r2SCAN+U gives the (010) surface plane of wolframite-type MnMoO$_4$ (on: anion) an anion-site adsorption energy of CH$_3$ of 1.00 eV.
r2SCAN+U gives the (100) surface plane of V$_3$O$_7$ (C2/c) (on: anion) an anion-site adsorption energy of CH$_3$ of 0.18 eV.
r2SCAN+U predicts that the (101) surface plane of CuV$_2$O$_6$ (P$\bar{1}$) (on: anion) has an anion-site adsorption energy of CH$_3$ of 0.49 eV.